DFT results

H at a regular Si–Si bond near the interface of SiO2 on Si0.75Ge0.25(001) held at the Si lattice constant by strain (d_int = 1.5 Å (in Si0.75Ge0.25, from interface #1)) was studied in TASK (remark: one site in one model; shallow levels aren't counted; the passivant doesn't stay bonded at the defect; the defect moves or rebonds away from this site), where its stable charge state q at E_F = E_V (Si0.75Ge0.25) equals 0.00 e and its lowest-energy charge state with the Fermi level at the Si0.75Ge0.25 CBM equals -1 e. Se on Si's site near the interface of pseudomorphic Si0.75Ge0.25 on Si(001) (2.0 Å into the Si from interface 1, at a site bonded to 4 Si) was studied in DFT (r2SCAN) (remark: one site in one model; shallow levels aren't counted), where its stable charge state q at E_F = E_V (Si0.75Ge0.25) equals 1 e and its lowest-energy charge state with the Fermi level at the Si0.75Ge0.25 CBM equals 0.00 e.